Computed values

We ran r2SCAN on polar orthorhombic (Pca21) HfO2 with Y on 6.25% of the cation sites, Ce on 3.12% of the cation sites and compensating vacancies on 1.56% of the O sites (stress-free, one quasi-random Hf29Y2CeO63 cell, uniform polarization reversal through the tetragonal structure) (remark: not checked against measurements) and found that its switching barrier E<sub>b</sub> is 66.6 meV per formula unit, its end-point energy difference of the switching path (final minus initial) at fixed dopant arrangement is 27.6 meV per formula unit and its P<sub>s</sub> = ΔP/2 along the c axis is 45.7 μC/cm2.

We ran PBEsol on polar orthorhombic (Pca21) ZrO2 with C on 3.12% of the cation sites (stress-free, one quasi-random Zr31CO64 cell, uniform polarization reversal with oxygen crossing the cation planes, through Pbcm) (remark: not checked against measurements) and found that its switching barrier E<sub>b</sub> is 195.3 meV per formula unit, its end-point energy difference of the switching path (final minus initial) at fixed dopant arrangement is 0.0 meV per formula unit and its P<sub>s</sub> = ΔP/2 along the c axis is 68.8 μC/cm2.

When polar orthorhombic (Pca21) Hf0.5Zr0.5O2 with La on 6.25% of the cation sites, Si on 3.12% of the cation sites and compensating vacancies on 1.56% of the O sites (stress-free, one quasi-random Zr15Hf14La2SiO63 cell, uniform polarization reversal with the polar and spacer layers swapping roles) is calculated with LDA (remark: not checked against measurements; includes an atom's hop to another site), the switching barrier E<sub>b</sub> is 41.2 meV per formula unit, the end-point energy difference of the switching path (final minus initial) at fixed dopant arrangement is -1.3 meV per formula unit and the P<sub>s</sub> = ΔP/2 along the c axis is 49.4 μC/cm2.

We ran PBEsol on wurtzite GaN doped with 16.7% Lu on the cation sites (Ga<sub>40</sub>Lu<sub>8</sub>N<sub>48</sub> SQS (one configuration), (0001) film strained biaxially by 0%, homogeneous +P to -P or reverse switching through the layered hexagonal structure) (remark: not checked against measurements) and found that its switching barrier E<sub>b</sub> is 431.3 meV per formula unit, its end-point energy difference of the switching path (final minus initial) at fixed dopant arrangement is 1.3 meV per formula unit and its P<sub>s</sub> = ΔP/2 along the c axis is 123.2 μC/cm2.

When wurtzite Al<sub>0.83</sub>Sc<sub>0.17</sub>N doped with 2.08% La on the cation sites (zero stress, one Al<sub>39</sub>Sc<sub>8</sub>LaN<sub>48</sub> SQS supercell, best unconstrained minimum-energy path found for switching 48 f.u.) is calculated with LDA (remark: not checked against measurements), the switching barrier E<sub>b</sub> is 74.5 meV per formula unit.

We ran r²SCAN+rVV10 on the polar Pca2₁ phase of ZrO<sub>2</sub> with 3.12 cat.% Ba and compensating vacancies on 1.56% of O sites (uniform switching through the tetragonal structure, (001) film, ε<sub>biax</sub> = +1%, one quasirandom Zr<sub>31</sub>BaO<sub>63</sub> cell) (remark: not checked against measurements; the tetragonal structure is no minimum here, so the path may pass by others) and found that its switching barrier E<sub>b</sub> is 46.9 meV per formula unit, its end-point energy difference of the switching path (final minus initial) at fixed dopant arrangement is 41.7 meV per formula unit and its P<sub>s</sub> = ΔP/2 along the c axis is 43.0 μC/cm2.

We ran PBEsol on polar orthorhombic (Pca21) Hf0.5Zr0.5O2 with Y on 6.25% of the cation sites, Ce on 3.12% of the cation sites and compensating vacancies on 1.56% of the O sites (stress-free, one quasi-random Zr15Hf14Y2CeO63 cell, uniform polarization reversal through the tetragonal structure) (remark: not checked against measurements) and found that its switching barrier E<sub>b</sub> is 43.5 meV per formula unit, its end-point energy difference of the switching path (final minus initial) at fixed dopant arrangement is 24.0 meV per formula unit and its P<sub>s</sub> = ΔP/2 along the c axis is 47.2 μC/cm2.

When the polar Pca2₁ phase of ZrO<sub>2</sub> with 3.12 cat.% Mg and compensating vacancies on 1.56% of O sites (Zr<sub>31</sub>MgO<sub>63</sub> SQS (one configuration), (111) film strained biaxially by +2%, collective polarization reversal, anions crossing the cation planes, Pbcm-mediated) is calculated with PBEsol (remark: not checked against measurements), the switching barrier E<sub>b</sub> is 140.6 meV per formula unit, the end-point energy difference of the switching path (final minus initial) at fixed dopant arrangement is -1.6 meV per formula unit and the P<sub>s</sub> = ΔP/2 along the c axis is 69.5 μC/cm2.

We ran HSE06 on r²SCAN+rVV10 geometries on polar orthorhombic (Pca21) Hf0.5Zr0.5O2 with Sn on 6.25% of the cation sites and uncompensated vacancies on 1.56% of the O sites (stress-free, one quasi-random Hf15Zr15Sn2O63 cell, uniform polarization reversal with oxygen crossing the cation planes, through Pbcm) (remark: not checked against measurements) and found that its switching barrier E<sub>b</sub> is 171.0 meV per formula unit.

When orthorhombic Pca2_1 ZrO<sub>2</sub> with La and Ce on 6.25% and 3.12% of the cation sites and compensating V_O on 1.56% of the O sites (mechanically free, single SQS configuration Zr<sub>29</sub>La<sub>2</sub>CeO<sub>63</sub>, uniform polarization flip, spacer layers turn polar and polar layers turn into spacers) is calculated with PBEsol (remark: not checked against measurements), the switching barrier E<sub>b</sub> is 30.3 meV per formula unit, the end-point energy difference of the switching path (final minus initial) at fixed dopant arrangement is 16.6 meV per formula unit and the P<sub>s</sub> = ΔP/2 along the c axis is 44.3 μC/cm2.

We ran PBEsol on polar orthorhombic (Pca21) ZrO2 with Ge on 6.25% of the cation sites and uncompensated vacancies on 1.56% of the O sites (stress-free, one quasi-random Zr30Ge2O63 cell, uniform polarization reversal through the tetragonal structure) (remark: not checked against measurements) and found that its switching barrier E<sub>b</sub> is 25.4 meV per formula unit, its end-point energy difference of the switching path (final minus initial) at fixed dopant arrangement is 21.4 meV per formula unit and its P<sub>s</sub> = ΔP/2 along the c axis is 43.6 μC/cm2.

We ran PBEsol on polar Pca2₁ HfO<sub>2</sub> with cation-site Y and anion-site F fractions of 6.25% and 3.12% respectively (zero stress, one Hf<sub>30</sub>Y<sub>2</sub>O<sub>62</sub>F<sub>2</sub> SQS supercell, coherent switching, oxygen moving across the cation planes, Pbcm pathway) (remark: not checked against measurements) and found that its switching barrier E<sub>b</sub> is 162.4 meV per formula unit, its end-point energy difference of the switching path (final minus initial) at fixed dopant arrangement is -0.1 meV per formula unit and its P<sub>s</sub> = ΔP/2 along the c axis is 65.9 μC/cm2.

We ran LDA on wurtzite GaN with Gd on 4.17% of the cation sites (stress-free, one quasi-random Ga46Gd2N48 cell, lowest unconstrained path found for polarization reversal in 48 formula units) (remark: not checked against measurements) and found that its switching barrier E<sub>b</sub> is 112.7 meV per formula unit.

When polar orthorhombic (Pca21) ZrO2 with Ce on 18.8% of the cation sites (stress-free, one quasi-random Zr26Ce6O64 cell, lowest unconstrained path found for polarization reversal in 32 formula units) is calculated with r²SCAN+rVV10 (remark: not checked against measurements), the switching barrier E<sub>b</sub> is 7.5 meV per formula unit.

We ran LDA on the polar Pca2₁ phase of ZrO<sub>2</sub> with 12.5 cat.% Bi and compensating vacancies on 3.12% of O sites (zero stress, one Zr<sub>28</sub>Bi<sub>4</sub>O<sub>62</sub> SQS supercell, coherent switching, oxygen moving across the cation planes, Pbcm pathway) (remark: not checked against measurements) and found that its switching barrier E<sub>b</sub> is 138.0 meV per formula unit, its end-point energy difference of the switching path (final minus initial) at fixed dopant arrangement is 21.3 meV per formula unit and its P<sub>s</sub> = ΔP/2 along the c axis is 70.0 μC/cm2.

We ran LDA on wurtzite AlN with Ca on 4.17% of the cation sites and Zr on 4.17% of the cation sites (stress-free, one quasi-random Al44Ca2Zr2N48 cell, uniform polarization reversal through the layered hexagonal structure) (remark: not checked against measurements) and found that its switching barrier E<sub>b</sub> is 165.9 meV per formula unit, its end-point energy difference of the switching path (final minus initial) at fixed dopant arrangement is 6.6 meV per formula unit and its P<sub>s</sub> = ΔP/2 along the c axis is 129.0 μC/cm2.

When Pca2₁ ZrO<sub>2</sub> with 6.25% Ce on the cation sites (uniform switching through the tetragonal structure, (111) film, ε<sub>biax</sub> = -1%, one quasirandom Zr<sub>30</sub>Ce<sub>2</sub>O<sub>64</sub> cell) is calculated with r²SCAN+rVV10 (remark: not checked against measurements), the switching barrier E<sub>b</sub> is 35.4 meV per formula unit, the end-point energy difference of the switching path (final minus initial) at fixed dopant arrangement is 5.1 meV per formula unit, the P<sub>s</sub> = ΔP/2 along the c axis is 53.1 μC/cm2 and the out-of-plane component of the spontaneous polarization (P<sub>s</sub>) is 31.3 μC/cm2.

We ran r²SCAN+rVV10 on the polar Pca2₁ phase of ZrO<sub>2</sub> with 3.12 cat.% Ca and compensating vacancies on 1.56% of O sites ((111) film, +1% biaxial strain, one Zr<sub>31</sub>CaO<sub>63</sub> SQS, lowest-barrier unconstrained switching path found, 32 f.u.) (remark: not checked against measurements) and found that its switching barrier E<sub>b</sub> is 21.5 meV per formula unit.

When polar orthorhombic (Pca21) Hf0.5Zr0.5O2 with Ce on 6.25% of the cation sites ((111) film at +3% biaxial strain, one quasi-random Hf15Zr15Ce2O64 cell, uniform polarization reversal through the tetragonal structure) is calculated with LDA (remark: not checked against measurements; the tetragonal structure is no minimum here, so the path may pass by others), the switching barrier E<sub>b</sub> is 18.1 meV per formula unit, the end-point energy difference of the switching path (final minus initial) at fixed dopant arrangement is -9.7 meV per formula unit and the P<sub>s</sub> = ΔP/2 along the c axis is 44.3 μC/cm2.

When the polar Pca2₁ phase of ZrO<sub>2</sub> with 3.12 cat.% Ca and compensating vacancies on 1.56% of O sites (zero stress, one Zr<sub>31</sub>CaO<sub>63</sub> SQS supercell, coherent switching, oxygen moving across the cation planes, Pbcm pathway) is calculated with HSE06 on r²SCAN+rVV10 geometries (remark: not checked against measurements), the switching barrier E<sub>b</sub> is 163.3 meV per formula unit.

We ran r2SCAN on polar orthorhombic (Pca21) ZrO<sub>2</sub> with 12.5% Ce on the cation sites, the dopants filling adjacent cation planes in turn, normal to the b axis (no applied stress, Zr<sub>28</sub>Ce<sub>4</sub>O<sub>64</sub> supercell, polarity inversion in 32 f.u. via the lowest-energy unconstrained route found) (remark: not checked against measurements) and found that its switching barrier E<sub>b</sub> is 18.8 meV per formula unit.

We ran HSE06 on r²SCAN+rVV10 geometries on the polar Pca2₁ phase of Hf<sub>0.5</sub>Zr<sub>0.5</sub>O<sub>2</sub> with 6.25 cat.% Y and compensating vacancies on 1.56% of O sites (uniform switching through the tetragonal structure, (001) film, ε<sub>biax</sub> = +1%, one quasirandom Hf<sub>15</sub>Zr<sub>15</sub>Y<sub>2</sub>O<sub>63</sub> cell) (remark: not checked against measurements; the tetragonal structure is no minimum here, so the path may pass by others) and found that its switching barrier E<sub>b</sub> is 49.7 meV per formula unit.

When Pca2₁ Hf<sub>0.5</sub>Zr<sub>0.5</sub>O<sub>2</sub> with 6.25% Ti on the cation sites (uniform switching through the tetragonal structure, (111) film, ε<sub>biax</sub> = +1%, one quasirandom Hf<sub>15</sub>Zr<sub>15</sub>Ti<sub>2</sub>O<sub>64</sub> cell) is calculated with PBEsol (remark: not checked against measurements), the switching barrier E<sub>b</sub> is 53.9 meV per formula unit, the end-point energy difference of the switching path (final minus initial) at fixed dopant arrangement is 3.2 meV per formula unit and the P<sub>s</sub> = ΔP/2 along the c axis is 51.0 μC/cm2.

When the polar orthorhombic Pca2_1 phase of ZrO<sub>2</sub> with 12.5% of its cations replaced by La plane by plane in adjacent planes normal to its a axis and 3.12% of its O sites vacant for charge compensation (zero stress, Zr<sub>28</sub>La<sub>4</sub>O<sub>62</sub> supercell, homogeneous switching via Pbcm with O atoms crossing the cation planes) is calculated with HSE06 on r²SCAN+rVV10 geometries (remark: not checked against measurements; a more distorted form of the stress-free polar phase is lower; includes an atom's hop to another site), the switching barrier E<sub>b</sub> is 192.1 meV per formula unit.

We ran PBEsol on ZrO<sub>2</sub> (polar orthorhombic, No. 29) doped with Lu and Nb on 3.12% and 3.12% of the cation sites respectively (zero stress, one Zr<sub>30</sub>LuNbO<sub>64</sub> SQS supercell, coherent switching, oxygen moving across the cation planes, Pbcm pathway) (remark: not checked against measurements) and found that its switching barrier E<sub>b</sub> is 134.3 meV per formula unit, its end-point energy difference of the switching path (final minus initial) at fixed dopant arrangement is 0.1 meV per formula unit and its P<sub>s</sub> = ΔP/2 along the c axis is 66.3 μC/cm2.

When polar orthorhombic (Pca21) HfO2 ((001) film at -1% biaxial strain, lowest unconstrained path found for polarization reversal in 32 formula units) is calculated with LDA (remark: not checked against measurements), the switching barrier E<sub>b</sub> is 35.6 meV per formula unit.

We ran LDA on P6_3mc GaN ((0001) film, in-plane biaxial strain -2%, best (lowest) unconstrained path found for reversing P in 48 f.u.) (remark: not checked against measurements) and found that its switching barrier E<sub>b</sub> is 142.3 meV per formula unit.

When wurtzite GaN with Mg on 33.3% of the cation sites and Ta on 16.7% of the cation sites (stress-free, one quasi-random Ga24Mg16Ta8N48 cell, lowest unconstrained path found for polarization reversal in 48 formula units) is calculated with PBEsol (remark: not checked against measurements), the switching barrier E<sub>b</sub> is 45.8 meV per formula unit.

We ran LDA on Pca2₁ Hf<sub>0.5</sub>Zr<sub>0.5</sub>O<sub>2</sub> with 3.12% Si on the cation sites (zero stress, one Zr<sub>16</sub>Hf<sub>15</sub>SiO<sub>64</sub> SQS supercell, best unconstrained minimum-energy path found for switching 32 f.u.) (remark: not checked against measurements) and found that its switching barrier E<sub>b</sub> is 19.1 meV per formula unit.

We ran r2SCAN on polar orthorhombic (Pca21) Hf0.5Zr0.5O2 ((001) film at +2% biaxial strain, one quasi-random Hf16Zr16O64 cell, uniform polarization reversal with the polar and spacer layers swapping roles) (remark: not checked against measurements) and found that its switching barrier E<sub>b</sub> is 13.1 meV per formula unit and its P<sub>s</sub> = ΔP/2 along the c axis is 43.3 μC/cm2.

We ran LDA on polar orthorhombic (Pca21) HfO<sub>2</sub> with 12.5% Ce on the cation sites, the dopants filling adjacent cation planes in turn, normal to the b axis (Hf<sub>28</sub>Ce<sub>4</sub>O<sub>64</sub> simulation cell under stress-free conditions, homogeneous 180° switching with the roles of the ferroelectric and spacer layers reversed) (remark: not checked against measurements; the band's highest image may be no saddle; another path to the same state is lower) and found that its switching barrier E<sub>b</sub> is 111.8 meV per formula unit.

When wurtzite GaN doped with 8.33% La on the cation sites (Ga<sub>44</sub>La<sub>4</sub>N<sub>48</sub> SQS (one configuration), (0001) film strained biaxially by 0%, homogeneous +P to -P or reverse switching through the layered hexagonal structure) is calculated with HSE06 on r²SCAN+rVV10 geometries (remark: not checked against measurements), the switching barrier E<sub>b</sub> is 501.0 meV per formula unit.